DFT results

RuRhNiAg (Cmm2) by HSE12s => calculated band gap E$_g$ 0.0 eV
YAuSTe (R-3m), on the lattice of LaAuSTe by HSE06+D3(BJ) (remark: doubtful) => calculated band gap E$_g$ 0.3 eV
Al$_2$GeSe (I-42d) by LDA => calculated band gap E$_g$ 1.2 eV
Ni$_2$MgO$_3$ (Cmmm), lattice fixed to that of MgCu$_2$O$_3$ by PBEsol+DMFT => calculated band gap E$_g$ 1.3 eV